Computed values

formula & space group & system & functional & remark & result \\
\hline
β-Si$_3$N$_4$ (0001) surface without adsorbates & - & surface N atom (bonded to 2 Si, and to Zr of the adsorbate; 0.2 Å below the adsorbate-free surface's top heavy atom; one of 3 alike) beside intact adsorbed Zr(NEtMe)4, surface concentration Γ = 0.67 nm⁻² & r²SCAN on r²SCAN+rVV10 geometries & the surface is metastable, as it has a lower form; partly dissociated, with a bond stretched by over 18% & ground-state Bader charge of N -2.16 e; Bader atomic charge q(N) in the core-hole final state, hole charge counted -1.65 e; initial-state ΔBE(N 1s) range across like atoms (max − min) 0.25 eV \\
wurtzite GaN & P6$_3$mc, No. 186 & Pb$_{\mathrm{Ga}}$ center, in the q = -1 charge state & r2SCAN & - & mean Bader charge on 3 N atoms at 2.3 Å from the defect centre -1.59 e; atoms-in-molecules (AIM) charge of one nitrogen atom 2.4 Å from the defect's center -1.62 e; mean Bader charge on 8 Ga atoms at 3.2 Å from the defect centre 1.61 e; mean Bader charge on 3 Ga atoms at 3.3 Å from the defect centre 1.61 e; atoms-in-molecules (AIM) charge of one nitrogen atom 3.3 Å from the defect's center -1.62 e; mean Bader charge on 3 N atoms at 4.9 Å from the defect centre -1.62 e \\
hydroxylated α-cristobalite SiO$_2$(101) (single silanols, 4.9 OH/nm²) & - & N atom (in C12H31GaN3; bonded to 2 C and Ga) of reacted Ga(NEt2)3 (turned into C12H31GaN3 (with H from the slab, on O)), surface concentration Γ = 0.61 nm⁻² & r²SCAN on r²SCAN+rVV10 geometries & other products may be lower & ground-state Bader charge of N -1.31 e; Bader atomic charge q(N) in the core-hole final state, hole charge counted -1.19 e; ΔN$_{Bader}$ of the adsorbate (core-hole state minus ground state, overestimates charge transfer) 0.10 \\